Calculated properties

Cu2Al3 [P-3m1], off-center C on Cu's site / RPBE (remark: not checked against measurements; a lower pair with a displaced host atom isn't counted; may depend on the cell's size) / defect formation energy relative to the lowest-energy C site at the Cu-rich limit where a native defect becomes spontaneous 0.03 eV
lutetium monosilicide [Cmcm, no. 63], complex formed by carbon at an interstitial site and a lutetium-site vacancy (Cᵢ–V_Lu), in a hole beside the vacant site / RPBE (remark: not checked against measurements; probably only metastable against splitting into two defects) / defect formation energy relative to the lowest-energy C site at the Lu-rich limit where a native defect becomes spontaneous 4.89 eV / defect formation energy relative to the lowest-energy C site at the Si-rich limit where a native defect becomes spontaneous 1.03 eV / formation energy relative to the most stable C site, at the midpoint of the chemical potential range 2.57 eV
rhodium monosilicide [P2₁3, no. 198], carbon at an interstitial site (Cᵢ) / r²SCAN (remark: not checked against measurements) / defect formation energy relative to the lowest-energy C site at the Si-rich limit where a native defect becomes spontaneous 0.41 eV
Al₆Re [Cmcm, no. 63], complex formed by carbon at an interstitial site and a rhenium-site vacancy (Cᵢ–V_Re) / PBEsol (remark: not checked against measurements; a host atom left its site as it relaxed; may depend on the cell's size) / defect formation energy relative to the lowest-energy C site at the Al-rich limit where a native defect becomes spontaneous 0.00 eV / defect formation energy relative to the lowest-energy C site at the Re-rich limit where a native defect becomes spontaneous 1.81 eV / formation energy relative to the most stable C site, at the midpoint of the chemical potential range 0.51 eV
Cu₃Al [Pmmn, no. 59], complex formed by carbon at an interstitial site and an aluminum-site vacancy (Cᵢ–V_Al), with b the longer of the a and b axes / PBEsol (remark: not checked against measurements; a lower pair with a displaced host atom isn't counted; only metastable, as the same atoms are lower as a pair) / defect formation energy relative to the lowest-energy C site at the Cu-rich limit where a native defect becomes spontaneous 1.24 eV / defect formation energy relative to the lowest-energy C site at the Al-rich limit where a native defect becomes spontaneous 1.82 eV / formation energy relative to the most stable C site, at the midpoint of the chemical potential range 1.53 eV